Computed values

crystal & case & theory & remark & result \\
\hline
SiCl$_2$(OH)-Cl + H$_3$O⁺(aq) (acid hydrolysis, Si–Cl cleavage) & associative pathway, 3 additional explicit waters, etchant concentration 1 mol/L & PBE0-D3(BJ)/SMD//B3LYP-D4 & this method missed its lab check; probably too high, as the hydronium must stay beside the bond & Gibbs energy of the reactant complex relative to the separated reactants (25 °C) 26.8 kJ/mol; Gibbs energy of the first transition state relative to the separated reactants (Si-O forms, 25 °C) 72.2 kJ/mol; Gibbs energy of the first intermediate relative to the separated reactants (adduct, 25 °C) 69.3 kJ/mol; Gibbs energy of the second intermediate relative to the separated reactants (adduct, 25 °C) 61.0 kJ/mol; Gibbs energy of the third transition state relative to the separated reactants (Si-Cl breaks, 25 °C) 67.0 kJ/mol; Gibbs energy of the product complex relative to the separated reactants (25 °C) 23.4 kJ/mol \\
NbO(OH)2–ONbO(OH)2 + H2O (aqueous Nb–O cleavage, Nb2O5 cluster model) & hydrolytic cleavage in neat water with 3 additional explicit waters & ωB97M-V/SMD//B3LYP-D4 & this method missed its lab check; includes the metal's uptake of water; the metal may hold too few waters; forms with a further bridge, which can be much lower, were left out & Gibbs energy of the reactant complex relative to the separated reactants (25 °C) -17.9 kJ/mol; Gibbs energy of the transition state relative to the separated reactants (Nb-O breaks, 25 °C) 35.0 kJ/mol; Gibbs energy of the product complex relative to the separated reactants (25 °C) 25.6 kJ/mol \\
aqueous-phase reaction of HF with Si(SiH$_3$)$_2$F-SiH$_3$ (Si cluster model) that breaks the Si-Si bond & associative pathway, 3 additional explicit waters, etchant concentration 1 mol/L & LC-ωPBE-D3(BJ)/SMD//B3LYP-D4 & this method missed its lab check & Gibbs energy of the reactant complex relative to the separated reactants (25 °C) 27.8 kJ/mol; Gibbs energy of the intermediate relative to the separated reactants (adduct, 25 °C) 38.6 kJ/mol; Gibbs energy of the product complex relative to the separated reactants (25 °C) -58.8 kJ/mol \\
the aqueous oxidation of the Si-H bond of SiH2(GeH3)-H (a cluster model of SiGe) by HO2⁻ & 3 further explicit waters, etchant at 1 mol/L, multistep oxidation & PBE0-D3(BJ)/SMD//B3LYP-D4 & this method missed its lab check & Gibbs energy of the reactant complex relative to the separated reactants (25 °C) 18.2 kJ/mol; Gibbs energy of the first transition state relative to the separated reactants (Si-O forms, 25 °C) 34.7 kJ/mol; Gibbs energy of the intermediate relative to the separated reactants (adduct, 25 °C) 13.0 kJ/mol; Gibbs energy of the second transition state relative to the separated reactants (H-O forms, Si-H breaks, O-O breaks and H transfer, 25 °C) 68.8 kJ/mol; Gibbs energy of the product complex relative to the separated reactants (25 °C) -414.8 kJ/mol \\
tin-oxo resist model compound Sn(CH$_3$)(OH)$_2$-OSn(OH)$_2$CH$_3$ undergoing Sn–O cleavage by H$_2$SO$_4$ in aqueous medium & extra explicit H2O: 3, etchant: 1 mol/L, preassociated, pathway: metal binds incoming ligand first & LC-ωPBE-D3(BJ)/SMD//B3LYP-D4 & this method missed its lab check; includes the metal's uptake of water; the metal may hold too few waters; forms with a further bridge, which can be much lower, were left out & Gibbs energy of the reactant complex relative to the separated reactants (25 °C) -54.9 kJ/mol; Gibbs energy of the first transition state relative to the separated reactants (Sn-O forms, 25 °C) -43.1 kJ/mol; Gibbs energy of the intermediate relative to the separated reactants (with the bond whole and a new group other than water on the metal, 25 °C) -81.9 kJ/mol; Gibbs energy of the second transition state relative to the separated reactants (Sn-O breaks, 25 °C) -54.1 kJ/mol; Gibbs energy of the product complex relative to the separated reactants (25 °C) -58.6 kJ/mol \\
Si-F bond scission by H$_3$PO$_4$ in the halogen-etched Si model cluster Si(SiH$_3$)$_3$-F in water & associative pathway, 3 additional explicit waters, etchant concentration 1 mol/L & ωB97M-V/SMD//B3LYP-D4 & this method missed its lab check & Gibbs energy of the reactant complex relative to the separated reactants (25 °C) 19.7 kJ/mol; Gibbs energy of the intermediate relative to the separated reactants (adduct, 25 °C) 46.8 kJ/mol; Gibbs energy of the second transition state relative to the separated reactants (Si-F breaks and H transfer, 25 °C) 61.3 kJ/mol; Gibbs energy of the product complex relative to the separated reactants (25 °C) 25.2 kJ/mol \\
attack of HF$_2$⁻ in water that cleaves the Si–N bond at the SiH-NH corner of a Si$_4$(NH)$_6$ cage (a model of silicon nitride with the other corners H-capped) & associative pathway, 3 additional explicit waters, etchant concentration 1 mol/L & PBE0-D3(BJ)/SMD//B3LYP-D4 & this method missed its lab check & Gibbs energy of the reactant complex relative to the separated reactants (25 °C) 21.5 kJ/mol; Gibbs energy of the first transition state relative to the separated reactants (Si-F forms, 25 °C) 35.9 kJ/mol; Gibbs energy of the intermediate relative to the separated reactants (adduct, 25 °C) -23.0 kJ/mol; Gibbs energy of the product complex relative to the separated reactants (25 °C) -87.2 kJ/mol \\
aqueous cleavage of the Si-Si bond of Si(OSiH3)(SiH3)(OH)-SiH3 (a cluster model of silicon with oxygen) by HF & associative pathway, 3 additional explicit waters, etchant concentration 1 mol/L & ωB97M-V/C-PCM//B3LYP-D4 & this method missed its lab check & Gibbs energy of the reactant complex relative to the separated reactants (25 °C) 21.5 kJ/mol; Gibbs energy of the intermediate relative to the separated reactants (adduct, 25 °C) 63.9 kJ/mol; Gibbs energy of the second transition state relative to the separated reactants (Si-Si breaks and 3 H transfers, 25 °C) 84.2 kJ/mol; Gibbs energy of the product complex relative to the separated reactants (25 °C) -113.8 kJ/mol \\
the aqueous cleavage of the Y-O bond of Y(OH)2(H2O)-OSi(OH)3 (a cluster model of a silicate of Y) by acid hydrolysis with H3O⁺ & 3 further explicit waters, etchant at 1 mol/L, hydrolysis & r2SCAN-D4/SMD//B3LYP-D4 & this method missed its lab check; includes the metal's uptake of water; the metal may hold too few waters; forms with a further bridge, which can be much lower, were left out & Gibbs energy of the reactant complex relative to the separated reactants (25 °C) -84.2 kJ/mol; Gibbs energy of the transition state relative to the separated reactants (Y-O breaks, 25 °C) -53.0 kJ/mol; Gibbs energy of the product complex relative to the separated reactants (25 °C) -65.5 kJ/mol \\
Ge-Si bond breaking by HF(aq) in SiGe modeled as a GeH(SiH$_3$)(OH)-SiH$_3$ cluster & associative pathway, 3 additional explicit waters, etchant concentration 1 mol/L & LC-ωPBE-D3(BJ)/SMD//B3LYP-D4 & this method missed its lab check & Gibbs energy of the reactant complex relative to the separated reactants (25 °C) 14.8 kJ/mol; Gibbs energy of the first transition state relative to the separated reactants (Ge-F forms and 4 H transfers, 25 °C) 60.5 kJ/mol; Gibbs energy of the intermediate relative to the separated reactants (adduct, 25 °C) 9.0 kJ/mol; Gibbs energy of the second transition state relative to the separated reactants (Ge-Si breaks and 2 H transfers, 25 °C) 167.8 kJ/mol; Gibbs energy of the product complex relative to the separated reactants (25 °C) -2.9 kJ/mol \\
wet chemical oxidation of the Si-Si bond in silicon (cluster model SiH$_2$(SiH$_3$)-SiH$_3$) by aqueous HO$_2$⁻ & stepwise oxidation mechanism, 3 additional explicit waters, etchant concentration 1 mol/L & ωB97M-V/SMD//B3LYP-D4 & this method missed its lab check & Gibbs energy of the reactant complex relative to the separated reactants (25 °C) 25.7 kJ/mol; Gibbs energy of the first transition state relative to the separated reactants (Si-O forms, 25 °C) 28.0 kJ/mol; Gibbs energy of the intermediate relative to the separated reactants (with the bond whole, 25 °C) 18.5 kJ/mol; Gibbs energy of the second transition state relative to the separated reactants (Si-O forms, Si-Si breaks and O-O breaks, 25 °C) 48.7 kJ/mol; Gibbs energy of the product complex relative to the separated reactants (25 °C) -493.2 kJ/mol \\
wet chemical oxidation of the Si-Si bond in silicon (cluster model Si(SiH$_3$)$_2$(OH)-SiH$_3$) by aqueous HO$_2$⁻ & multi-step oxidation in 1 M etchant, no added explicit water molecules & ωB97M-V/C-PCM//B3LYP-D4 & this method missed its lab check; with so few waters the separated reactants lie too high, so the etchant seems too reactive & Gibbs energy of the reactant complex relative to the separated reactants (25 °C) -49.9 kJ/mol; Gibbs energy of the first transition state relative to the separated reactants (Si-O forms and H transfer, 25 °C) -7.2 kJ/mol; Gibbs energy of the intermediate relative to the separated reactants (adduct, 25 °C) -58.6 kJ/mol; Gibbs energy of the second transition state relative to the separated reactants (Si-O forms, Si-Si breaks, O-O breaks and H transfer, 25 °C) -48.5 kJ/mol; Gibbs energy of the product complex relative to the separated reactants (25 °C) -569.2 kJ/mol \\
Si–C bond cleavage by aqueous HF$_2$⁻ in the low-k organosilicate cluster model Si(OH)$_3$-CH$_3$ & associative pathway, 3 additional explicit waters, etchant concentration 1 mol/L & LC-ωPBE-D3(BJ)/SMD//B3LYP-D4 & this method missed its lab check & Gibbs energy of the reactant complex relative to the separated reactants (25 °C) 15.9 kJ/mol; Gibbs energy of the first transition state relative to the separated reactants (Si-F forms, 25 °C) 76.2 kJ/mol; Gibbs energy of the intermediate relative to the separated reactants (adduct, 25 °C) 48.8 kJ/mol; Gibbs energy of the second transition state relative to the separated reactants (Si-C breaks and H transfer, 25 °C) 158.5 kJ/mol; Gibbs energy of the product complex relative to the separated reactants (25 °C) -84.5 kJ/mol \\
reaction of H$_3$O⁺(aq) with the Y$_2$O$_3$ model cluster Y(OH)F(H$_2$O)-OY(OH)$_2$(H$_2$O) that hydrolyzes the Y–O bond & microsolvated by 3 additional H2O, c(etchant) = 1 mol/L, bond hydrolysis & r2SCAN-D4/SMD//B3LYP-D4 & this method missed its lab check; includes the metal's uptake of water; the metal may hold too few waters; forms with a further bridge, which can be much lower, were left out & Gibbs energy of the reactant complex relative to the separated reactants (25 °C) -112.3 kJ/mol; Gibbs energy of the transition state relative to the separated reactants (Y-O breaks, 25 °C) -73.6 kJ/mol; Gibbs energy of the product complex relative to the separated reactants (25 °C) -85.7 kJ/mol \\
splitting of the Si–Si linkage in SiH(SiH$_3$)$_2$-SiH$_3$ (a molecular model of silicon) by the combined action of HF and H$_3$O⁺ in water & 3 more waters included explicitly, 1 mol dm⁻³ etchant with its components already associated, proceeds associatively & ωB97M-V/C-PCM//B3LYP-D4 & this method missed its lab check & Gibbs energy of the reactant complex relative to the separated reactants (25 °C) 39.0 kJ/mol; Gibbs energy of the first transition state relative to the separated reactants (Si-F forms and 4 H transfers, 25 °C) 169.0 kJ/mol; Gibbs energy of the intermediate relative to the separated reactants (adduct, 25 °C) 174.1 kJ/mol; Gibbs energy of the second transition state relative to the separated reactants (Si-Si breaks and H transfer, 25 °C) 171.1 kJ/mol; Gibbs energy of the product complex relative to the separated reactants (25 °C) -26.5 kJ/mol \\
aqueous-phase Ge-H cleavage reaction between HF and the GeH$_2$(SiH$_3$)-H cluster representing SiGe & direct mechanism with no adduct intermediate, 3 additional explicit waters, etchant concentration 1 mol/L & ωB97M-V/C-PCM//B3LYP-D4 & this method missed its lab check & Gibbs energy of the reactant complex relative to the separated reactants (25 °C) 39.9 kJ/mol; Gibbs energy of the transition state relative to the separated reactants (Ge-F forms, Ge-H breaks and 4 H transfers, 25 °C) 155.1 kJ/mol; Gibbs energy of the product complex relative to the separated reactants (25 °C) 15.7 kJ/mol \\
HF-mediated Ge–O cleavage of Ge(OH)$_3$-OSi(OH)$_3$ in water (cluster model for the oxide of SiGe) & associative pathway, 3 additional explicit waters, etchant concentration 1 mol/L & ωB97M-V/C-PCM//B3LYP-D4 & this method missed its lab check & Gibbs energy of the reactant complex relative to the separated reactants (25 °C) 23.3 kJ/mol; Gibbs energy of the first transition state relative to the separated reactants (Ge-F forms, 25 °C) 30.7 kJ/mol; Gibbs energy of the first intermediate relative to the separated reactants (adduct, 25 °C) 15.6 kJ/mol; Gibbs energy of the second transition state relative to the separated reactants (H transfer, 25 °C) 8.6 kJ/mol; Gibbs energy of the second intermediate relative to the separated reactants (adduct, 25 °C) 10.9 kJ/mol; Gibbs energy of the third transition state relative to the separated reactants (Ge-O breaks, 25 °C) 19.3 kJ/mol \\
the aqueous cleavage of the Ge-O bond of Ge(OH)3-OSiH3 (a cluster model of SiGe's oxide) by H2SO4 & 3 further explicit waters, etchant at 1 mol/L, its parts already together, associative path & ωB97M-V/C-PCM//B3LYP-D4 & this method missed its lab check & Gibbs energy of the reactant complex relative to the separated reactants (25 °C) 12.9 kJ/mol; Gibbs energy of the first transition state relative to the separated reactants (Ge-O forms and H transfer, 25 °C) 13.0 kJ/mol; Gibbs energy of the first intermediate relative to the separated reactants (adduct, 25 °C) 24.7 kJ/mol; Gibbs energy of the second transition state relative to the separated reactants (H transfer, 25 °C) 21.5 kJ/mol; Gibbs energy of the second intermediate relative to the separated reactants (adduct, 25 °C) 20.0 kJ/mol; Gibbs energy of the third transition state relative to the separated reactants (H transfer, 25 °C) 28.4 kJ/mol \\
oxidation of the Ga–N bond in the GaN cluster model GaCl$_2$(H$_2$O)-NH$_2$ by Br$_2$ in aqueous solution & 3 further explicit waters, etchant at 1 mol/L & r2SCAN-D4/SMD//B3LYP-D4 & this method missed its lab check; includes the metal's uptake of water; the metal may hold too few waters & Gibbs energy of the reactant complex relative to the separated reactants (25 °C) 23.7 kJ/mol; Gibbs energy of the product complex relative to the separated reactants (25 °C) 23.5 kJ/mol \\
rupture of the Si–N bond of Si(NHSiH$_3$)$_2$F-NHSiH$_3$ (a model cluster for silicon nitride) by a water molecule with the aid of ethane-1,2-diamine in aqueous solution & associative pathway, 3 additional explicit waters, etchant concentration 1 mol/L & ωB97M-V/C-PCM//B3LYP-D4 & this method missed its lab check & Gibbs energy of the reactant complex relative to the separated reactants (25 °C) 26.4 kJ/mol; Gibbs energy of the first transition state relative to the separated reactants (Si-O forms, 25 °C) 48.0 kJ/mol; Gibbs energy of the first intermediate relative to the separated reactants (adduct, 25 °C) 30.5 kJ/mol; Gibbs energy of the second intermediate relative to the separated reactants (adduct, 25 °C) 9.6 kJ/mol; Gibbs energy of the third transition state relative to the separated reactants (H transfer, 25 °C) 39.4 kJ/mol; Gibbs energy of the third intermediate relative to the separated reactants (adduct, 25 °C) 14.7 kJ/mol \\
Ga-P bond breaking by HF(aq) in GaP modeled as a Ga(OH)$_2$(H$_2$O)-PH$_2$ cluster & 3 extra explicit H2O, [etchant] = 1 M, incoming ligand coordinates to the metal first & PBE0-D3(BJ)/SMD//B3LYP-D4 & this method missed its lab check; includes the metal's uptake of water; the metal may hold too few waters & Gibbs energy of the reactant complex relative to the separated reactants (25 °C) -20.3 kJ/mol; Gibbs energy of the first transition state relative to the separated reactants (Ga-F forms, Ga-O breaks and 3 H transfers, 25 °C) 21.5 kJ/mol; Gibbs energy of the first intermediate relative to the separated reactants (with the bond whole and a new group other than water on the metal, 25 °C) -37.4 kJ/mol; Gibbs energy of the second transition state relative to the separated reactants (H transfer, 25 °C) 26.5 kJ/mol; Gibbs energy of the second intermediate relative to the separated reactants (with the bond whole and a new group other than water on the metal, 25 °C) -9.5 kJ/mol; Gibbs energy of the product complex relative to the separated reactants (25 °C) -27.2 kJ/mol \\
ethylenediamine-assisted hydrolysis of the Si–O bond in SiF$_3$-OSiH$_3$ (SiO$_2$ cluster model) in aqueous solution & associative pathway, 3 additional explicit waters, etchant concentration 1 mol/L & LC-ωPBE-D3(BJ)/SMD//B3LYP-D4 & this method missed its lab check & Gibbs energy of the reactant complex relative to the separated reactants (25 °C) 30.9 kJ/mol; Gibbs energy of the first intermediate relative to the separated reactants (adduct, 25 °C) -55.4 kJ/mol; Gibbs energy of the second transition state relative to the separated reactants (Si-O forms and H transfer, 25 °C) -16.2 kJ/mol; Gibbs energy of the second intermediate relative to the separated reactants (adduct, 25 °C) -51.5 kJ/mol; Gibbs energy of the third transition state relative to the separated reactants (Si-O breaks and H transfer, 25 °C) -14.9 kJ/mol; Gibbs energy of the product complex relative to the separated reactants (25 °C) -53.5 kJ/mol \\
aqueous cleavage of the Si-N bond of Si(OH)3-NHSiH3 (a cluster model of silicon nitride) by water (helped by acetic acid) & associative pathway, 3 additional explicit waters, etchant concentration 1 mol/L & ωB97M-V/SMD//B3LYP-D4 & this method missed its lab check & Gibbs energy of the reactant complex relative to the separated reactants (25 °C) 10.8 kJ/mol; Gibbs energy of the first transition state relative to the separated reactants (Si-O forms, 25 °C) 46.8 kJ/mol; Gibbs energy of the first intermediate relative to the separated reactants (adduct, 25 °C) 28.2 kJ/mol; Gibbs energy of the second intermediate relative to the separated reactants (adduct, 25 °C) 20.4 kJ/mol; Gibbs energy of the third transition state relative to the separated reactants (Si-N breaks, 25 °C) 24.1 kJ/mol; Gibbs energy of the product complex relative to the separated reactants (25 °C) -23.5 kJ/mol \\
aqueous-phase Si–Br bond breaking induced by the HF$_2$⁻ ion in SiH(SiH$_3$)$_2$–Br (model cluster for halogen-etched silicon) & associative pathway, 3 additional explicit waters, etchant concentration 1 mol/L & r2SCAN-D4/SMD//B3LYP-D4 & this method missed its lab check & Gibbs energy of the reactant complex relative to the separated reactants (25 °C) 21.1 kJ/mol; Gibbs energy of the intermediate relative to the separated reactants (adduct, 25 °C) -11.6 kJ/mol; Gibbs energy of the second transition state relative to the separated reactants (Si-Br breaks, 25 °C) 52.9 kJ/mol; Gibbs energy of the product complex relative to the separated reactants (25 °C) -33.5 kJ/mol \\